We ran r2SCAN+rVV10 on the reaction O-H* + MoO2Cl2 → O-MoO2Cl* + HCl on amorphous Ta2O5 with 4.7 OH per nm² (1.27 nm² cell) (remark: one patch of a glass that a learned potential made; other bonds change too; the slab has a lower form) and found that its QTAIM charge of the reacting H atom at the transition state is 0.49 e, its QTAIM charge of the reacting Mo atom at the transition state is 2.59 e and its QTAIM charge of the reacting Cl atom at the transition state is -0.58 e.

When the reaction [C6H5N]H* + Mo(NMe2)4 → [C6H5N]Mo(NMe2)3* + HNMe2 (Mo(NMe2)4 = tetrakis(dimethylamido)molybdenum) at a full inhibitor layer of aniline (bound by aniline → C6H6N* + ½ H2; 2.6 per nm²) on Mo (110), bare (A = 1.54 nm² per cell) is calculated with r2SCAN+rVV10, the QTAIM charge of the reacting H atom at the transition state is 0.48 e and the QTAIM charge of the reacting Mo atom at the transition state is 2.11 e.

We ran r2SCAN+rVV10 on the reaction O-H* + Mo(NtBu)2(NMe2)2 → O-Mo(NtBu)(NHtBu)(NMe2)2* (Mo(NtBu)2(NMe2)2 = bis(tert-butylimido)bis(dimethylamido)molybdenum) on model SiOCH: methylated a-SiO2, 2.8 Si-CH3 nm⁻², 1.4 OH nm⁻² (A = 1.45 nm² per cell) (remark: one patch of a glass that a learned potential made; the slab may have a lower form) and found that its QTAIM charge of the reacting H atom at the transition state is 0.55 e, its QTAIM charge of the reacting Mo atom at the transition state is 2.31 e and its QTAIM charge of the reacting N atom at the transition state is -1.22 e.

When the reaction N-H* + MoO2Cl2 → N-MoO2Cl* + HCl on TiN(111) surface with 1 ML of NH at the lattice positions of the next N layer (A = 0.93 nm² per cell) is calculated with r2SCAN+rVV10, the QTAIM charge of the reacting H atom at the transition state is 0.37 e, the QTAIM charge of the reacting Mo atom at the transition state is 2.46 e and the QTAIM charge of the reacting Cl atom at the transition state is -0.51 e.

We ran r2SCAN+rVV10 on the reaction O-H* + HfCl4 → O-HfCl3* + HCl at a full inhibitor layer of trimethoxy(propyl)silane (bound by Si(nPr)(OMe)3 + H* → SiC5H13O2* + CH4O; 2.0 per nm²), less one molecule per cell, on a-TiO2 (4.1 OH/nm²) (A = 1.46 nm² per cell) (remark: an unconfirmed saddle; one patch of a glass that a learned potential made) and found that its QTAIM charge of the reacting H atom at the transition state is 0.49 e, its QTAIM charge of the reacting Hf atom at the transition state is 2.53 e and its QTAIM charge of the reacting Cl atom at the transition state is -0.55 e.

When the reaction C6H6N* + NH3 → aniline + NH2* at a full inhibitor layer of aniline (bound by aniline → C6H6N* + ½ H2; 2.0 per nm²) on W (110), bare (A = 1.48 nm² per cell) is calculated with r2SCAN+rVV10 (remark: the reference surface relaxed to a lower form), the QTAIM charge of the reacting H atom at the transition state is 0.51 e.

When the reaction C4H12NOSi* + H2O → C4H13NOSi + OH* at a full inhibitor layer of bis(dimethylamino)dimethylsilane (bound by SiMe2(NMe2)2 + H* → SiC4H12N* + C2H7N; 1.4 per nm²) on Cu2O(100) with 5.6 bridging OH/nm² (model of native copper oxide) (A = 1.43 nm² per cell) is calculated with r2SCAN+rVV10 (remark: the saddle may be that of another motion), the QTAIM charge of the reacting H atom at the transition state is 0.60 e.

We ran r2SCAN+rVV10 on the reaction GaH(g) + H* → GaH2* (insertion in a surface bond) at a surface Ga atom on H-covered GaN(0001) (H on three top atoms in four, 1.05 nm² cell) and found that its q_B(reacting H, TS) is -0.31 e.

We ran r2SCAN+rVV10 on the reaction O-H* + MoOCl4 → O-MoOCl3* + HCl on amorphous WO3 slab with a surface OH density of 4.1 per nm², modeling the native oxide on tungsten (A = 1.46 nm² per cell) (remark: one patch of a glass that a learned potential made; the saddle may be that of another motion) and found that its QTAIM charge of the reacting H atom at the transition state is 0.40 e, its QTAIM charge of the reacting Mo atom at the transition state is 2.50 e and its QTAIM charge of the reacting Cl atom at the transition state is -0.42 e.

We ran r2SCAN+rVV10 on the reaction OctPO3H2 → C8H18O3P* + H* (by O-H scission; OctPO3H2 = octylphosphonic acid) on Ru (0001), bare (A = 1.57 nm² per cell) (remark: crowded by its periodic images) and found that its QTAIM charge of the reacting H atom at the transition state is 0.27 e.

We ran r2SCAN+rVV10 on the reaction O-H* + Zr(NMe2)4 → O-Zr(NMe2)3* + HNMe2 (Zr(NMe2)4 = tetrakis(dimethylamido)zirconium) at a full inhibitor layer of bis(dimethylamino)dimethylsilane (bound by SiMe2(NMe2)2 + H* → SiC4H12N* + C2H7N; 2.3 per nm²), less one molecule per cell, on hydroxylated m-ZrO2(-111) surface (4.5 bridging OH/nm²) (A = 1.33 nm² per cell) and found that its QTAIM charge of the reacting H atom at the transition state is 0.57 e, its QTAIM charge of the reacting Zr atom at the transition state is 2.44 e and its QTAIM charge of the reacting N atom at the transition state is -1.21 e.

We ran r2SCAN+rVV10 on the reaction nPrCOOH → C4H7O2* + H* (nPrCOOH = butanoic acid) on a-Al2O3 (7.2 OH/nm²) (A = 1.11 nm² per cell) (remark: one patch of a glass that a learned potential made; the slab has a lower form) and found that its QTAIM charge of the reacting H atom at the transition state is 0.65 e.